ordered ScSb0.5As0.5 in R-3m, pair: As Sb by PET-MAD, in a cluster expansion on structures that the potential relaxed and DFT didn't -> disordering temperature by a learned potential's cluster expansion 300 K, temperature of full disorder by a learned potential's cluster expansion 330 K, share of antisites at 1000 K by a learned potential's cluster expansion 50 %, ordering energy by a learned potential's cluster expansion 11 meV per atom